We ran r2SCAN+rVV10 on a (331)-oriented La2P surface (Fm-3m) and found that its vacuum work function is 2.6 eV.